First-principles data

Crystal & Symmetry & System & Functional & Remark & Specific surface energy [J/m^2] \\
\hline
CdZn15Si8O40 & P1 & (1 1 -1) face & r²SCAN & may be polar & 1.03 \\
HfMoGe & Pnma & (1 1 2) face & PBEsol & - & 2.28 \\